Relaxed structures from a DFT study of Al(N(CH3)2)3 adsorbed on Al/Sc-terminated Al3Sc(111) precovered with 2.0 Me-amd per nm²

They can include metastable forms and reference structures, such as a clean host or a free molecule. Learned potentials proposed many of the starting structures, and made any amorphous part.

A slab (Al85C22H54N11Sc28), relaxed in rev-vdW-DF2 with the first 56 atoms held:
200
Lattice="15.3199 0 0 -7.66 13.2674 0 0 0 30" pbc="T T F"
Sc 0 0 6
Al 7.66 0 6
Al 2.736 0.948 6
Al 10.396 0.948 6
Sc 5.471 1.895 6
Al 13.131 1.895 6
Al 0.547 2.843 6
Al 8.207 2.843 6
Al 3.283 3.791 6
Sc 10.943 3.791 6
Al -1.641 4.738 6
Al 6.019 4.738 6
Sc 1.094 5.686 6
Al 8.754 5.686 6
Al -3.83 6.634 6
Al 3.83 6.634 6
Al -1.094 7.581 6
Sc 6.566 7.581 6
Al 1.641 8.529 6
Al 9.301 8.529 6
Sc -3.283 9.477 6
Al 4.377 9.477 6
Al -0.547 10.424 6
Al 7.113 10.424 6
Al -5.471 11.372 6
Sc 2.189 11.372 6
Al -2.736 12.32 6
Al 4.924 12.32 6
Al 6.019 0.316 8.364
Al 13.678 0.316 8.364
Al 1.094 1.264 8.364
Sc 8.754 1.264 8.364
Al 3.83 2.211 8.364
Al 11.49 2.211 8.364
Sc -1.094 3.159 8.364
Al 6.566 3.159 8.364
Al 1.641 4.107 8.364
Al 9.301 4.107 8.364
Sc 4.377 5.054 8.364
Al 12.037 5.054 8.364
Al -0.547 6.002 8.364
Al 7.113 6.002 8.364
Al 2.189 6.95 8.364
Sc 9.848 6.95 8.364
Al -2.736 7.897 8.364
Al 4.924 7.897 8.364
Sc 0 8.845 8.364
Al 7.66 8.845 8.364
Al -4.924 9.793 8.364
Al 2.736 9.793 8.364
Al -2.189 10.74 8.364
Sc 5.471 10.74 8.364
Al 0.547 11.688 8.364
Al 8.207 11.688 8.364
Sc -4.377 12.636 8.364
Al 3.283 12.636 8.364
Sc 12.013 0.588 10.722
Al 7.064 1.601 10.729
Sc 2.158 2.509 10.715
Al 9.845 2.575 10.701
Al 0.015 4.42 10.732
Al 5.474 6.309 10.699
Al 8.228 7.309 10.701
Al -4.373 8.235 10.701
Sc 3.291 8.175 10.728
Al -1.626 9.149 10.678
Al 6.006 9.182 10.699
Al 1.128 10.133 10.691
Al -3.829 11.12 10.716
Sc -1.078 11.989 10.727
Al 4.382 0.617 10.797
Al -0.579 1.563 10.772
Al 4.905 3.466 10.786
Al 12.606 3.459 10.79
Al 2.775 5.353 10.811
Al 10.365 5.453 10.825
Sc -2.182 6.301 10.8
Al 0.515 7.317 10.839
Sc 8.764 10.138 10.833
Al 3.87 11.04 10.789
Al 6.592 11.988 10.824
Al -6.001 12.959 10.788
Al 1.589 13.043 10.81
Sc 7.628 4.459 10.878
Sc -3.264 9.533 12.946
Al 13.127 1.847 13.046
Al 8.212 2.674 12.995
Sc 6.596 7.614 12.954
Al -0.551 10.274 12.99
Al 2.755 0.882 13.132
Al 10.405 1.087 13.084
Al 3.285 3.699 13.093
Sc 10.937 3.859 13.133
Al -3.807 6.833 13.143
Al 9.329 8.505 13.128
Al 1.696 8.674 13.069
Al 4.441 9.422 13.072
Sc 2.197 11.44 13.102
Al 0.447 2.9 13.153
Al -1.693 4.661 13.24
Sc 1.086 5.694 13.163
Al -2.708 12.299 13.162
Sc 0.01 0.02 13.282
Al 7.609 0.005 13.272
Sc 5.471 1.909 13.321
Al 3.882 6.644 13.297
Al -1.112 7.642 13.345
Al 7.049 10.468 13.348
Al 4.919 12.319 13.321
Al 8.722 5.774 13.35
Al 5.94 4.833 13.45
Al -5.33 11.398 13.643
N 12.343 4.657 14.739
N 9.887 4.962 14.701
N 2.516 6.437 14.677
N 0.101 6.928 14.73
N 3.544 12.146 14.722
N 1.098 12.52 14.673
C 11.226 5.644 14.816
C 1.483 7.513 14.774
C 2.455 13.166 14.781
N 6.055 4.774 15.405
H 5.939 6.86 15.399
N 5.706 2.497 15.467
H 5.296 0.452 15.619
N 0.012 0.221 15.695
H 8.464 3.767 15.687
H 3.563 4.907 15.673
N -5.453 11.202 15.702
H -0.519 11.595 15.654
Al 7.959 11.602 15.696
H 1.905 1.206 15.783
H -1.448 6.074 15.841
H 9.32 9.143 15.775
H 4.623 10.664 15.758
H 13.623 1.463 15.901
H -1.592 3.526 15.852
C 9.344 4.383 15.935
C 2.727 5.596 15.867
C 3.804 11.374 15.945
C 0.445 12.068 15.909
C 10.21 0.813 15.994
H 11.187 1.317 16.014
H 9.419 1.575 15.956
C 12.707 3.925 15.961
C -0.506 6.595 16.025
C 11.244 6.567 16.033
H -3.212 7.246 16.026
H 10.331 7.179 16.017
C 1.71 8.415 15.978
H 2.741 8.794 15.957
H 1.013 9.266 15.959
H -4.251 9.465 15.981
H 5.623 12.993 15.955
H -4.489 13.066 15.969
H 0.51 2.247 16.078
C 5.92 3.642 16.111
H 1.848 4.969 16.105
C 6.188 6.046 16.106
H 6.477 9.062 16.096
H 12.041 3.075 16.181
C -5.267 9.834 16.22
C 13.999 0.493 16.261
C 0.917 1.232 16.259
C 5.475 1.312 16.285
H 2.929 10.795 16.27
H -3.483 11.655 16.346
H 10.07 3.734 16.448
C -4.507 12.069 16.418
H 7.209 6.23 16.484
H 1.037 11.327 16.467
H 0.127 5.937 16.642
H -0.731 7.501 16.619
H 0.234 12.907 16.594
H 9.026 5.158 16.657
H -2.609 4.581 16.848
H 2.974 6.199 16.76
H 4.112 12.014 16.792
H 10.101 0.257 16.944
H 6.343 1.047 16.914
H 4.591 1.419 16.941
H 5.475 6.153 16.94
H 1.565 7.887 16.938
H 11.25 6.014 16.99
C 6.609 9.435 17.125
N 7.165 10.764 17.111
H -5.401 9.81 17.319
H 14.023 0.521 17.37
H 1.039 1.113 17.358
H -4.772 12.155 17.49
C 6.001 3.67 17.619
H 5.613 9.404 17.623
H 7.257 8.707 17.669
H 6.532 2.788 17.999
H 6.514 4.563 17.989
H 4.989 3.652 18.061
C 7.309 11.297 18.449
H 7.783 12.292 18.434
H 6.328 11.407 18.963
H 7.935 10.644 19.098

A slab (Al85C22H54N11Sc28), relaxed in rev-vdW-DF2 with the first 56 atoms held:
200
Lattice="15.3199 0 0 -7.66 13.2674 0 0 0 30" pbc="T T F"
Sc 0 0 6
Al 7.66 0 6
Al 2.736 0.948 6
Al 10.396 0.948 6
Sc 5.471 1.895 6
Al 13.131 1.895 6
Al 0.547 2.843 6
Al 8.207 2.843 6
Al 3.283 3.791 6
Sc 10.943 3.791 6
Al -1.641 4.738 6
Al 6.019 4.738 6
Sc 1.094 5.686 6
Al 8.754 5.686 6
Al -3.83 6.634 6
Al 3.83 6.634 6
Al -1.094 7.581 6
Sc 6.566 7.581 6
Al 1.641 8.529 6
Al 9.301 8.529 6
Sc -3.283 9.477 6
Al 4.377 9.477 6
Al -0.547 10.424 6
Al 7.113 10.424 6
Al -5.471 11.372 6
Sc 2.189 11.372 6
Al -2.736 12.32 6
Al 4.924 12.32 6
Al 6.019 0.316 8.364
Al 13.678 0.316 8.364
Al 1.094 1.264 8.364
Sc 8.754 1.264 8.364
Al 3.83 2.211 8.364
Al 11.49 2.211 8.364
Sc -1.094 3.159 8.364
Al 6.566 3.159 8.364
Al 1.641 4.107 8.364
Al 9.301 4.107 8.364
Sc 4.377 5.054 8.364
Al 12.037 5.054 8.364
Al -0.547 6.002 8.364
Al 7.113 6.002 8.364
Al 2.189 6.95 8.364
Sc 9.848 6.95 8.364
Al -2.736 7.897 8.364
Al 4.924 7.897 8.364
Sc 0 8.845 8.364
Al 7.66 8.845 8.364
Al -4.924 9.793 8.364
Al 2.736 9.793 8.364
Al -2.189 10.74 8.364
Sc 5.471 10.74 8.364
Al 0.547 11.688 8.364
Al 8.207 11.688 8.364
Sc -4.377 12.636 8.364
Al 3.283 12.636 8.364
Sc 12.053 0.617 10.641
Al 7.081 1.581 10.723
Al 9.873 2.534 10.731
Al 0.004 4.43 10.725
Sc -2.213 6.302 10.743
Al 5.44 6.305 10.742
Al 0.52 7.25 10.727
Al 8.206 7.281 10.707
Al -4.416 8.219 10.677
Al -1.64 9.142 10.675
Al 6.024 9.187 10.694
Al -3.83 11.124 10.703
Al 3.84 11.06 10.738
Al 4.37 0.635 10.808
Al -0.543 1.569 10.753
Al 4.904 3.488 10.818
Al 12.634 3.469 10.793
Al 2.745 5.381 10.804
Al 10.339 5.418 10.837
Sc 3.276 8.21 10.761
Al 1.061 10.049 10.824
Sc 8.787 10.133 10.784
Sc -1.076 12.007 10.755
Al 6.585 11.975 10.822
Al -5.997 12.977 10.802
Al 1.622 13.008 10.817
Sc 2.178 2.558 10.85
Sc 7.619 4.417 10.94
Sc -3.343 9.508 12.912
Al 13.14 1.839 13.035
Al 8.276 2.558 13.043
Sc 6.587 7.591 12.98
Al -1.133 7.668 13.038
Al 10.512 0.973 13.094
Al 0.357 2.922 13.106
Sc 10.971 3.81 13.141
Al -3.835 6.802 13.102
Al 9.302 8.486 13.12
Al 4.546 9.505 13.057
Al -0.695 10.352 13.108
Sc 2.202 11.341 13.128
Al -2.79 12.255 13.128
Al 4.903 12.279 13.093
Al 2.767 0.844 13.186
Al -1.656 4.769 13.238
Sc 1.052 5.705 13.206
Al 3.848 6.621 13.171
Al 1.601 8.5 13.242
Sc 15.28 0 13.291
Sc 5.506 1.864 13.264
Al 7.121 10.41 13.253
Al 0.033 13.208 13.296
Al 8.737 5.756 13.398
Al 5.926 4.777 13.523
Al 3.179 3.707 13.66
Al -5.399 11.374 13.682
N 12.391 4.609 14.706
N 9.954 4.973 14.711
N 1.672 9.818 14.673
N 0.865 12.156 14.714
C 11.302 5.626 14.808
C 0.474 10.715 14.8
N 6.002 2.287 15.417
N 1.203 5.62 15.417
H -0.274 7.106 15.43
H 5.769 0.206 15.527
N 6.114 4.595 15.463
N 2.657 3.808 15.575
H 8.526 3.76 15.641
H 5.782 6.646 15.611
Al 7.765 11.428 15.647
N 14.92 0.005 15.651
H -1.542 3.388 15.696
H 3.148 8.696 15.683
N -5.605 11.203 15.748
H 9.208 0.587 15.762
H 1.417 1.059 15.801
H 13.079 1.07 15.847
H 9.308 9.111 15.839
H 3.529 1.944 15.88
C 12.878 3.973 15.938
C 9.472 4.257 15.896
C 2.518 9.586 15.857
H 5.259 12.563 15.866
C 1.501 12.761 15.896
C 11.416 6.529 16.032
H -2.956 7.09 16.02
H 10.586 7.248 16.03
H 6.11 8.957 15.966
H -0.755 9.363 15.977
C -0.398 10.404 16.017
H -1.281 11.062 16.018
H -4.726 13.122 15.988
H -0.015 2.048 16.098
C 6.219 3.414 16.094
C 0.378 6.585 16.146
H -4.291 9.553 16.061
H 3.203 10.424 16.079
H 2.539 12.417 16.053
C 13.554 0.133 16.194
C 6.029 1.048 16.189
H 10.168 3.468 16.23
C 1.928 4.784 16.153
C 6.178 5.829 16.238
C 0.425 1.046 16.262
C -5.333 9.854 16.285
H 12.153 3.281 16.399
C 3.176 2.789 16.483
H 7.207 6.104 16.533
H -3.684 11.766 16.452
C -4.726 12.138 16.471
H 7.019 0.828 16.619
H -2.153 4.721 16.698
H 0.976 7.358 16.659
H 9.288 4.934 16.753
H 1.915 9.394 16.762
H 0.933 12.551 16.821
H -0.278 6.097 16.889
H 5.292 1.053 17.016
H 11.366 5.962 16.98
C 6.296 9.273 17.007
H 0.13 10.545 16.978
N 6.974 10.542 17.03
H 4.028 3.149 17.079
H 5.544 5.796 17.141
H 2.407 2.427 17.182
H 13.565 0.135 17.302
H 0.538 0.906 17.36
H -5.477 9.831 17.382
H 6.88 8.468 17.513
H 5.309 9.319 17.522
H -5.033 12.249 17.528
C 6.628 3.353 17.55
H 7.45 2.631 17.672
C 1.934 4.91 17.662
H 6.968 4.321 17.929
H 1.803 5.954 17.97
H 1.109 4.33 18.111
H 2.87 4.542 18.096
H 5.806 3 18.194
C 7.181 11.018 18.381
H 7.71 11.986 18.387
H 6.222 11.165 18.924
H 7.786 10.309 18.992

A slab (Al85C22H54N11Sc28), relaxed in rev-vdW-DF2 with the first 56 atoms held:
200
Lattice="15.3199 0 0 -7.66 13.2674 0 0 0 30" pbc="T T F"
Sc 0 0 6
Al 7.66 0 6
Al 2.736 0.948 6
Al 10.396 0.948 6
Sc 5.471 1.895 6
Al 13.131 1.895 6
Al 0.547 2.843 6
Al 8.207 2.843 6
Al 3.283 3.791 6
Sc 10.943 3.791 6
Al -1.641 4.738 6
Al 6.019 4.738 6
Sc 1.094 5.686 6
Al 8.754 5.686 6
Al -3.83 6.634 6
Al 3.83 6.634 6
Al -1.094 7.581 6
Sc 6.566 7.581 6
Al 1.641 8.529 6
Al 9.301 8.529 6
Sc -3.283 9.477 6
Al 4.377 9.477 6
Al -0.547 10.424 6
Al 7.113 10.424 6
Al -5.471 11.372 6
Sc 2.189 11.372 6
Al -2.736 12.32 6
Al 4.924 12.32 6
Al 6.019 0.316 8.364
Al 13.678 0.316 8.364
Al 1.094 1.264 8.364
Sc 8.754 1.264 8.364
Al 3.83 2.211 8.364
Al 11.49 2.211 8.364
Sc -1.094 3.159 8.364
Al 6.566 3.159 8.364
Al 1.641 4.107 8.364
Al 9.301 4.107 8.364
Sc 4.377 5.054 8.364
Al 12.037 5.054 8.364
Al -0.547 6.002 8.364
Al 7.113 6.002 8.364
Al 2.189 6.95 8.364
Sc 9.848 6.95 8.364
Al -2.736 7.897 8.364
Al 4.924 7.897 8.364
Sc 0 8.845 8.364
Al 7.66 8.845 8.364
Al -4.924 9.793 8.364
Al 2.736 9.793 8.364
Al -2.189 10.74 8.364
Sc 5.471 10.74 8.364
Al 0.547 11.688 8.364
Al 8.207 11.688 8.364
Sc -4.377 12.636 8.364
Al 3.283 12.636 8.364
Sc 12.053 0.617 10.641
Al 7.081 1.581 10.724
Al 9.874 2.534 10.731
Al 0.005 4.43 10.725
Sc -2.212 6.302 10.744
Al 5.44 6.306 10.742
Al 0.52 7.25 10.726
Al 8.207 7.281 10.707
Al -4.416 8.219 10.676
Al -1.639 9.142 10.674
Al 6.024 9.188 10.695
Al -3.83 11.124 10.702
Al 3.841 11.06 10.738
Al 4.371 0.636 10.809
Al -0.542 1.569 10.754
Sc 2.178 2.559 10.849
Al 4.904 3.488 10.818
Al 12.635 3.469 10.793
Al 2.746 5.381 10.804
Al 10.34 5.418 10.838
Sc 3.276 8.21 10.761
Al 1.062 10.049 10.824
Sc 8.788 10.133 10.786
Sc -1.075 12.007 10.754
Al 6.585 11.975 10.824
Al -5.997 12.978 10.803
Al 1.623 13.008 10.817
Sc 7.619 4.417 10.94
Sc -3.342 9.509 12.911
Al 13.141 1.838 13.038
Al 8.277 2.558 13.043
Sc 6.588 7.592 12.98
Al -1.132 7.67 13.037
Al 10.513 0.973 13.094
Al 0.359 2.922 13.107
Sc 10.972 3.809 13.14
Al -3.834 6.802 13.103
Al 9.302 8.485 13.12
Al 4.546 9.506 13.057
Al -0.695 10.353 13.108
Sc 2.203 11.342 13.128
Al -2.787 12.257 13.127
Al 4.904 12.28 13.095
Al 2.769 0.847 13.186
Al -1.655 4.768 13.237
Sc 1.052 5.706 13.205
Al 3.848 6.623 13.17
Al 1.601 8.5 13.242
Sc 15.283 -0.001 13.295
Sc 5.507 1.868 13.267
Al 7.122 10.409 13.258
Al 0.032 13.208 13.297
Al 8.74 5.754 13.396
Al 5.926 4.78 13.519
Al 3.18 3.71 13.661
Al -5.396 11.377 13.673
N 12.394 4.609 14.705
N 9.956 4.971 14.711
N 1.671 9.818 14.673
N 0.866 12.157 14.714
C 11.304 5.625 14.808
C 0.474 10.716 14.8
N 6.006 2.3 15.418
N 1.198 5.623 15.416
H -0.295 7.093 15.431
H 5.772 0.219 15.53
N 6.12 4.608 15.46
H 8.534 3.749 15.639
N 2.659 3.816 15.576
H 5.792 6.661 15.6
Al 7.783 11.423 15.649
N 14.935 0.001 15.652
H -1.532 3.395 15.695
H 3.15 8.699 15.68
N -5.587 11.204 15.743
H 9.208 0.588 15.761
H 1.427 1.063 15.801
H 9.333 9.112 15.837
H 13.091 1.057 15.87
H 3.532 1.953 15.886
C 12.878 3.965 15.935
C 9.473 4.259 15.897
C 2.515 9.584 15.858
H 5.276 12.55 15.87
C 1.501 12.761 15.896
C 11.416 6.526 16.033
H -2.955 7.086 16.024
H 10.587 7.246 16.032
H 6.039 9.006 15.986
H -0.756 9.365 15.977
H -4.263 9.558 16.03
C -0.398 10.405 16.017
H -1.281 11.064 16.019
H -4.715 13.127 15.978
H -0.01 2.043 16.11
C 6.224 3.429 16.093
C 0.367 6.582 16.145
H 3.194 10.425 16.087
H 2.539 12.418 16.053
C 13.571 0.118 16.204
C 6.034 1.062 16.192
H 10.175 3.482 16.243
C 1.93 4.793 16.152
C 6.188 5.845 16.229
C 0.437 1.042 16.266
C -5.302 9.855 16.273
H 12.158 3.257 16.381
H -3.66 11.775 16.423
C 3.18 2.801 16.486
H 7.219 6.12 16.52
C -4.703 12.141 16.457
H 7.025 0.842 16.619
H 0.96 7.366 16.649
H -2.172 4.708 16.706
H 9.274 4.94 16.747
H 1.911 9.383 16.76
H 0.934 12.551 16.82
H -0.278 6.091 16.895
H 5.3 1.069 17.02
H 11.365 5.958 16.981
C 6.253 9.312 17.024
H 0.131 10.546 16.978
N 7.01 10.536 17.041
H 4.033 3.163 17.079
H 5.558 5.817 17.135
H 2.412 2.441 17.188
H 13.589 0.107 17.313
H 0.555 0.896 17.363
H -5.426 9.83 17.372
C 6.632 3.371 17.55
H 6.79 8.473 17.526
H 5.276 9.419 17.549
H -4.997 12.246 17.519
H 7.45 2.645 17.675
C 1.948 4.93 17.66
H 6.977 4.338 17.924
H 1.813 5.975 17.962
H 1.133 4.347 18.123
H 2.891 4.573 18.088
H 5.808 3.026 18.195
C 7.271 10.99 18.389
H 7.853 11.928 18.39
H 7.846 10.246 18.985
H 6.332 11.189 18.953

A slab (Al85C22H54N11Sc28), relaxed in rev-vdW-DF2 with the first 56 atoms held:
200
Lattice="15.3199 0 0 -7.66 13.2674 0 0 0 30" pbc="T T F"
Sc 0 0 6
Al 7.66 0 6
Al 2.736 0.948 6
Al 10.396 0.948 6
Sc 5.471 1.895 6
Al 13.131 1.895 6
Al 0.547 2.843 6
Al 8.207 2.843 6
Al 3.283 3.791 6
Sc 10.943 3.791 6
Al -1.641 4.738 6
Al 6.019 4.738 6
Sc 1.094 5.686 6
Al 8.754 5.686 6
Al -3.83 6.634 6
Al 3.83 6.634 6
Al -1.094 7.581 6
Sc 6.566 7.581 6
Al 1.641 8.529 6
Al 9.301 8.529 6
Sc -3.283 9.477 6
Al 4.377 9.477 6
Al -0.547 10.424 6
Al 7.113 10.424 6
Al -5.471 11.372 6
Sc 2.189 11.372 6
Al -2.736 12.32 6
Al 4.924 12.32 6
Al 6.019 0.316 8.364
Al 13.678 0.316 8.364
Al 1.094 1.264 8.364
Sc 8.754 1.264 8.364
Al 3.83 2.211 8.364
Al 11.49 2.211 8.364
Sc -1.094 3.159 8.364
Al 6.566 3.159 8.364
Al 1.641 4.107 8.364
Al 9.301 4.107 8.364
Sc 4.377 5.054 8.364
Al 12.037 5.054 8.364
Al -0.547 6.002 8.364
Al 7.113 6.002 8.364
Al 2.189 6.95 8.364
Sc 9.848 6.95 8.364
Al -2.736 7.897 8.364
Al 4.924 7.897 8.364
Sc 0 8.845 8.364
Al 7.66 8.845 8.364
Al -4.924 9.793 8.364
Al 2.736 9.793 8.364
Al -2.189 10.74 8.364
Sc 5.471 10.74 8.364
Al 0.547 11.688 8.364
Al 8.207 11.688 8.364
Sc -4.377 12.636 8.364
Al 3.283 12.636 8.364
Sc -2.192 6.316 10.635
Al 4.346 0.64 10.681
Al -0.553 1.576 10.694
Al 7.136 1.556 10.688
Al 4.942 3.502 10.681
Al 5.487 6.297 10.732
Al 0.535 7.244 10.741
Al 8.212 7.269 10.707
Al -4.352 8.217 10.742
Al 1.107 10.113 10.723
Al 6.572 11.968 10.749
Al -5.986 12.972 10.721
Sc 2.177 2.547 10.774
Al 9.832 2.469 10.844
Al 12.562 3.484 10.751
Al -0.038 4.373 10.822
Sc 7.681 4.427 10.761
Al 2.793 5.378 10.828
Al 10.369 5.424 10.814
Sc 3.271 8.204 10.793
Al -1.586 9.152 10.806
Al 6.002 9.195 10.773
Sc 8.771 10.098 10.793
Al 3.84 11.039 10.812
Al -3.86 11.103 10.823
Sc -1.107 11.989 10.756
Al 1.629 12.925 10.76
Sc 12.05 0.605 10.926
Sc 5.464 1.909 12.923
Sc 0.039 0.018 12.988
Sc 6.572 7.58 13.029
Al 7.647 0.068 13.111
Al 13.379 2.03 13.111
Al 8.063 2.795 13.103
Al 3.422 3.738 13.106
Al -1.725 4.796 13.107
Al -3.757 6.695 13.105
Al -1.089 7.496 13.079
Al 9.276 8.314 13.101
Al 1.45 8.645 13.07
Al -2.727 12.482 13.101
Al 2.764 0.926 13.184
Sc 10.908 3.819 13.174
Al 5.983 4.753 13.174
Sc 1.124 5.672 13.162
Sc -3.291 9.509 13.154
Al 4.438 9.457 13.22
Al 10.319 0.95 13.316
Al -0.58 10.437 13.258
Al 7.141 10.457 13.254
Sc 2.188 11.394 13.269
Al 0.631 2.786 13.398
Al 8.674 5.682 13.365
Al 3.918 6.663 13.364
Al -5.511 11.456 13.369
Al 4.984 12.297 13.471
N 10.411 2.301 14.714
N 1.092 4.114 14.743
N 9.55 4.618 14.749
N 2.651 6.042 14.718
N -1.878 10.26 14.71
N -4.322 10.682 14.718
C 9.188 3.167 14.818
C 2.523 4.545 14.813
C -2.949 11.299 14.801
N 2.659 11.633 15.421
N 4.872 12.296 15.418
H 0.584 11.355 15.523
H 6.75 13.215 15.526
H 12.096 1.491 15.676
H 2.619 7.904 15.698
H -0.668 8.866 15.727
H 9.404 9.739 15.722
H -0.716 3.757 15.76
H 10.108 6.373 15.764
C 11.213 2.099 15.928
C -1.568 9.473 15.916
H 8.011 1.752 15.965
C 8.309 2.812 16.015
H 3.205 2.868 16.01
H 7.394 3.426 16.012
C 3.273 3.967 16.006
C 0.275 4.195 15.965
H 4.338 4.247 15.968
C 9.913 5.314 15.996
C 2.528 6.833 15.953
C -4.944 10.202 15.964
C -2.787 12.228 16.001
H -1.782 12.681 15.996
H -3.526 13.043 15.951
C 3.784 11.891 16.089
H -2.375 8.771 16.19
C 1.452 11.365 16.203
C 6.081 12.618 16.171
H 0.103 5.233 16.298
H 11.579 3.044 16.362
H 10.825 4.912 16.465
H 1.556 6.697 16.456
H -4.338 9.441 16.481
H 6.642 11.72 16.486
H 0.955 1.099 16.581
H 10.646 1.558 16.71
H 9.095 5.278 16.738
H 3.329 6.597 16.677
H 1.475 10.381 16.705
H -5.139 11.029 16.672
H 0.729 3.626 16.796
H -1.364 10.122 16.786
H 8.826 2.978 16.978
H 2.865 4.35 16.965
H -2.923 11.705 16.965
H 1.254 12.15 16.956
H 5.873 13.24 17.057
H 2.6 0.847 17.21
C 1.537 0.849 17.495
C 3.858 11.735 17.589
H -6.397 13.08 17.784
H 4.831 11.328 17.89
H 5.925 3.186 18.01
H 3.076 11.069 17.967
H 3.741 12.71 18.093
H -0.785 2.073 18.187
H 5.318 0.813 18.261
N 1.292 1.789 18.574
C 5.354 3.402 18.936
H 4.969 4.43 18.856
H 0.232 4.66 18.864
C -0.092 1.778 19.005
N 4.272 2.452 19.122
H 1.082 6.206 19.107
C 4.758 1.087 19.179
Al 2.547 2.918 19.18
H 3.925 0.376 19.289
H -0.4 0.767 19.341
C 0.859 5.222 19.57
H -0.248 2.47 19.845
H 6.078 3.376 19.777
N 2.074 4.494 19.888
H 5.445 0.933 20.036
H 3.237 6.199 20.415
H 0.254 5.422 20.477
C 2.908 5.222 20.827
H 3.807 4.643 21.083
H 2.364 5.435 21.769
